Calculations on HoAgO₂ (space group R-3m) with r²SCAN yield a bulk elastic modulus of 121 GPa.
Calculations on Lu₄MgAl₆O₁₆ (space group C2/m) with r²SCAN yield a bulk elastic modulus of 145 GPa.
Calculations on MgV₃O₆ (space group P1) with r²SCAN+U yield a bulk elastic modulus of 103 GPa.
With r²SCAN, we obtain for TiRu₂OsAl₂ (space group P-3m1) a bulk elastic modulus of 234 GPa.